Compound  System  Method  Remark  Result
Zn at the coincidence-site interface joining Rh(111) to TiN(001)  one solute atom per 1.00 nm², matched at 16:11 surface cells, rotated by 4.3°, TiN strained by 2.4% and -0.8%  r2SCAN  not checked against measurements; an idealized interface, with no sites tried inside the TiN; the host has moments that may be an artifact  surface segregation energy E_seg^surf relative to substitution in bulk Rh, solute on the Rh fracture surface (negative if bound) -0.56 eV
(101)-oriented alpha-cristobalite SiO2 with 4.9 Q3 Si-OH surface sites per nm²  band of the antisymmetric Si-O stretch of O bonded to two Si and Y (one mode per cell) at the reacting site after the step Y-O-H* + HfCl4 → Y-O-HfCl3* + HCl (earlier: YCp3 binds at O-H and loses Cp as CpH, then H2O replaces the grafted group's Cp with OH, releasing CpH (twice)), 1.6 nm² cell  PBEsol  not checked against measurements; another conformer than in r2SCAN+rVV10; one OH had gained or lost an atom beforehand, which the equation doesn't show; the product may have lower forms  infrared intensity I_⊥ (per cell, field perpendicular to the surface plane) 0.1 km/mol